First-principles data

We ran r2SCAN+rVV10 on ScCr2As2 (space group Cmcm) and found that its theoretical energy gap is 0.00 eV.
When Pd5As3 (space group Imm2) is calculated with r2SCAN+rVV10, the V/N is 16.4 Å³ per atom.
We ran r2SCAN+rVV10 on Bi2WTe5 (space group C2) and found that its magnetic moment per atom is 0.00 μ_B/atom.
We ran r2SCAN on trigonal K9Ti9SbTe17 (space group P3m1, no. 156) and found that its V/N is 30.5 Å³ per atom.
We ran r2SCAN on orthorhombic La3ScGe3 (space group Cmce, no. 64) and found that its density is 5.95 g/cc, its energy relative to competing phases is 62 meV per atom, its energy of cohesion is 4.83 eV per atom and its N(EF) is 0.37 per eV per atom.
When the (110) face of orthorhombic Fe2GeO5 (space group Pnnm, no. 58) is calculated with r2SCAN, the surface energy per unit area is 0.64 J/m2.
We ran r2SCAN on B5O3N3 (space group Cc) and found that its K0 is 82 GPa.
We ran r2SCAN+rVV10 on monoclinic Rb2PbSn (space group C2/c, no. 15) and found that its theoretical energy gap is 0.78 eV.
When NaCr3Se5 (space group Cmcm) is calculated with r2SCAN, the heat of formation is -0.85 eV per atom.
When hexagonal BN (space group P63/mmc, no. 194) (temperature: 1600) is calculated with PET-MAD corrected by r2SCAN, by classical dynamics, the mean linear thermal expansion coefficient from 300 to 1600 K by molecular dynamics with a DFT-corrected potential is 20.2 ×10⁻⁶ K⁻¹.
When monoclinic Ta2CuB2 (space group C2/m, no. 12) is calculated with r2SCAN, the heat of formation is -0.67 eV per atom.
We ran r2SCAN+rVV10 on tetragonal Fr4SnTe4 (space group I-42m, no. 121) and found that its shear modulus μ is 3 GPa and its Young's modulus E is 9 GPa.
We ran r2SCAN+rVV10 on the (100) surface of SbO(PO4) (space group C2/c) and found that its surface energy per unit area is 1.33 J/m2.
When monoclinic Co2V2O7 (space group C2/c, no. 15) is calculated with r2SCAN+U, the K0 is 68 GPa.
When monoclinic Ca3La12Ni5N15 (space group P2, no. 3) is calculated with r2SCAN (remark: the magnetic order is undecided), the magnetic moment per atom is 0.09 μ_B/atom.
When tetragonal TiFe4Ga8 (space group I4/mmm, no. 139) is calculated with r2SCAN, the density is 7.49 g/cc, the energy of cohesion is 3.67 eV per atom and the N(EF) is 0.424 per eV per atom.